First-principles data

DD-PBE0 on HSE06 geometries predicts that a complex of zirconium at the hafnium position and lanthanum at the hafnium position in baddeleyite-type HfO2 (charge +2, spin 3/2, about C1 symmetry, nucleus: O with 1 Zr at 2.05 Å, 1 Hf at 2.22 Å, 1 O at 2.31 Å and 1 La at 2.36 Å, 5.96 Å from the atom with the most spin) has an isotropic ¹⁷O hyperfine coupling a of -19.8 MHz, an axial ¹⁷O hyperfine coupling b (A∥ = a + 2b) of -26.6 MHz, a quadrupole coupling eQVzz/h of ¹⁷O of -8.94 MHz and a net spin on the atom (in its Voronoi cell) of 0.511 electrons.